DFT results

| compound | space group | functional | result |
|---|---|---|---|
| tetragonal MgCdO2 | I-42d | DFT (PBEsol) | C13 103.4 GPa; C33 126.2 GPa; C44 51.24 GPa; Poisson's ratio (Voigt–Reuss–Hill average) 0.377; vL (polycrystal) 5.518 km s⁻¹; shear sound speed (polycrystalline) 2.452 km s⁻¹ |
| tetragonal CaTiNi2 | P4/mmm | DFT (PBEsol) | C13 56.72 GPa; C33 163.3 GPa; C44 35.62 GPa; Drude plasma energy ħω_p averaged over directions 4.118 eV; ħω_p,ab 4.539 eV; intraband plasma frequency ωp (E ∥ c) 3.111 eV |
| tetragonal GeSi11 | P-4m2 | DFT (PBEsol) | C13 60.84 GPa; C33 152.8 GPa; C44 73.17 GPa; Poisson's ratio (Voigt–Reuss–Hill average) 0.228; Vickers hardness predicted by an empirical model 9.204 GPa; vL (polycrystal) 8.148 km s⁻¹ |
| TlHgRhI6 | P312 | DFT (PBEsol) | C13 12.22 GPa; C33 17.40 GPa; C44 7.76 GPa; Poisson's ratio (Voigt–Reuss–Hill average) 0.371; vL (polycrystal) 1.977 km s⁻¹; shear sound speed (polycrystalline) 0.895 km s⁻¹ |
| Ir4Sb4TeSe3 | R3 | DFT (PBEsol) | C13 94.23 GPa; C33 233.3 GPa; C44 95.71 GPa; Poisson's ratio (Voigt–Reuss–Hill average) 0.256; vL (polycrystal) 4.845 km s⁻¹; shear sound speed (polycrystalline) 2.776 km s⁻¹ |
| ZrAuGa2 | P4/mmm | DFT (PBEsol) | C13 93.41 GPa; C33 190.4 GPa; C44 62.74 GPa; Poisson's ratio (Voigt–Reuss–Hill average) 0.313; vL (polycrystal) 4.428 km s⁻¹; shear sound speed (polycrystalline) 2.311 km s⁻¹ |
| CsIBr2 | R-3m | PBEsol+D4 | C13 4.31 GPa; C33 34.24 GPa; C44 5.69 GPa; Poisson's ratio (Voigt–Reuss–Hill average) 0.281; vL (polycrystal) 2.151 km s⁻¹; shear sound speed (polycrystalline) 1.188 km s⁻¹ |
| trigonal BaPtSeO6 | P312 | DFT (PBEsol) | C13 59.74 GPa; C33 137.3 GPa; C44 37.24 GPa; Poisson's ratio (Voigt–Reuss–Hill average) 0.324; vL (polycrystal) 5.066 km s⁻¹; shear sound speed (polycrystalline) 2.583 km s⁻¹ |